Computed values

formula; space group; case; theory; result; observed
Bi2O2ICl2; P-1, no. 2; -; r²SCAN+rVV10; "mass density 6.42 g/cm³; signed distance to the hull of all other phases (positive above) 51 meV per atom; cohesive energy (E_coh) 3.36 eV atom⁻¹"; -
Pd4Si; Cmmm, no. 65; -; r2SCAN; "mass density 9.95 g/cm³; signed distance to the hull of all other phases (positive above) 20 meV per atom; cohesive energy (E_coh) 4.69 eV atom⁻¹; density of states at the Fermi level 0.37 per eV per atom"; Pd4Si (amorphous): density = 10.25 g/cm³
NiTe2; Pa-3, no. 205; -; r2SCAN; "mass density 7.70 g/cm³; cohesive energy (E_coh) 3.23 eV atom⁻¹; density of states at the Fermi level 0.16 per eV per atom"; NiTe2 (hexagonal, P-3m1): density = 7.575 g/cm³ (300 K)
TlCuZrS3; Cmcm, no. 63; -; r2SCAN; "mass density 5.81 g/cm³; signed distance to the hull of all other phases (positive above) -29 meV per atom; cohesive energy (E_coh) 4.59 eV atom⁻¹"; -
cubic BaSnO3; -; -; r2SCAN; "mass density 7.16 g/cm³; signed distance to the hull of all other phases (positive above) -36 meV per atom; cohesive energy (E_coh) 5.23 eV atom⁻¹"; density = 7.24 g/cm³ (cubic, 298 K)
GdB3O6; P-6c2, no. 188; -; r2SCAN; "mass density 2.91 g/cm³; signed distance to the hull of all other phases (positive above) 110 meV per atom; cohesive energy (E_coh) 6.80 eV atom⁻¹"; -
KCaLa(O2)F4; Cm, no. 8; -; PBEsol; "mass density 3.75 g/cm³; signed distance to the hull of all other phases (positive above) 119 meV per atom"; -
Ga4Zr3O12; C2/m, no. 12; -; r2SCAN; "mass density 5.30 g/cm³; signed distance to the hull of all other phases (positive above) 61 meV per atom; cohesive energy (E_coh) 6.07 eV atom⁻¹"; -
BaSm2PdO5; P4/mbm; -; r2SCAN; "mass density 7.92 g/cm³; signed distance to the hull of all other phases (positive above) -33 meV per atom"; -
Ta3V3C; Fd-3m; -; r2SCAN; "mass density 11.79 g/cm³; signed distance to the hull of all other phases (positive above) 22 meV per atom; cohesive energy (E_coh) 6.85 eV atom⁻¹; density of states at the Fermi level 0.85 per eV per atom"; -
SrGa2Si4; Cmc21; no spin; r2SCAN; "mass density 3.89 g/cm³; cohesive energy (E_coh) 3.97 eV atom⁻¹; density of states at the Fermi level 0.03 per eV per atom"; -
SnSe; P2_13, no. 198; -; r2SCAN; "mass density 5.58 g/cm³; signed distance to the hull of all other phases (positive above) 42 meV per atom; cohesive energy (E_coh) 3.31 eV atom⁻¹"; SnSe (Pnma): density = 6.18 g/cm³ (theoretical (fully dense) density), cohesive energy = 619 kJ/mol (heats of formation)
Hg8Mo3O13; P-1; -; r²SCAN+rVV10; "mass density 8.63 g/cm³; signed distance to the hull of all other phases (positive above) 27 meV per atom; cohesive energy (E_coh) 3.78 eV atom⁻¹"; -
Li3SrC16(BO3); P-6m2, no. 187; -; r2SCAN; "mass density 2.72 g/cm³; cohesive energy (E_coh) 6.68 eV atom⁻¹; density of states at the Fermi level 0.12 per eV per atom"; -
Mg2HfN2; R-3m, no. 166; -; r²SCAN+rVV10; "mass density 6.34 g/cm³; signed distance to the hull of all other phases (positive above) 67 meV per atom; cohesive energy (E_coh) 5.31 eV atom⁻¹; density of states at the Fermi level 0.14 per eV per atom"; -
Sc2(CN2)3; R-3c; -; r2SCAN; "mass density 2.35 g/cm³; signed distance to the hull of all other phases (positive above) -66 meV per atom; cohesive energy (E_coh) 6.29 eV atom⁻¹"; -
TlCoTe2; P-3m1, no. 164; -; r2SCAN; "mass density 8.37 g/cm³; signed distance to the hull of all other phases (positive above) 58 meV per atom; cohesive energy (E_coh) 3.01 eV atom⁻¹; density of states at the Fermi level 0.29 per eV per atom"; -
RbMo2O4; P1; -; r2SCAN; "mass density 5.73 g/cm³; signed distance to the hull of all other phases (positive above) -9 meV per atom; cohesive energy (E_coh) 5.39 eV atom⁻¹"; -
LaMg2NbN4; I-42m; -; r2SCAN; "mass density 5.01 g/cm³; signed distance to the hull of all other phases (positive above) 35 meV per atom; cohesive energy (E_coh) 5.40 eV atom⁻¹"; -
chalcopyrite CuAlS2; -; -; r2SCAN; "mass density 3.50 g/cm³; signed distance to the hull of all other phases (positive above) -64 meV per atom; cohesive energy (E_coh) 4.32 eV atom⁻¹"; density = 3.45 g/cm³
ZrF2; P-1; -; r2SCAN; "mass density 5.19 g/cm³; signed distance to the hull of all other phases (positive above) 112 meV per atom; cohesive energy (E_coh) 5.74 eV atom⁻¹"; -
BaSnGe; P2_12_12_1, no. 19; -; r2SCAN; "mass density 5.36 g/cm³; signed distance to the hull of all other phases (positive above) 44 meV per atom; cohesive energy (E_coh) 3.66 eV atom⁻¹"; -
SrHg2Bi2; I41/amd; -; r2SCAN; "mass density 8.12 g/cm³; signed distance to the hull of all other phases (positive above) 83 meV per atom; cohesive energy (E_coh) 1.80 eV atom⁻¹"; -
Ti7NbN8; P63/mmc; -; r2SCAN; "mass density 5.82 g/cm³; signed distance to the hull of all other phases (positive above) 3 meV per atom; cohesive energy (E_coh) 6.70 eV atom⁻¹; density of states at the Fermi level 0.44 per eV per atom"; -